Computed values

formula	functional	remark	κAF at 600 K [W/m-K]
amorphous Ga52Ge28W20 oxide	r2SCAN+rVV10	a learned potential made the glass; the cells have voids; this method failed its lab check; its conductivities tend to be low	0.643
Zn–Si–Ga–O glass (23.2 at.% Zn, 12.6 at.% Si, 6.3 at.% Ga and 57.9 at.% O)	r2SCAN+rVV10	a learned potential made the glass; this method failed its lab check; its conductivities tend to be low	0.767